First-principles data

BEEF-vdW run on Hg2Zn3Se4Te (space group R3m), under 2 GPa (remark: without LO-TO splitting) finished: highest optical phonon frequency at Γ = 221 cm⁻¹
r2SCAN meta-GGA run on MgCdS2 (space group R3m), at 1.5 GPa (remark: without LO-TO splitting) finished: highest optical phonon frequency at Γ = 354 cm⁻¹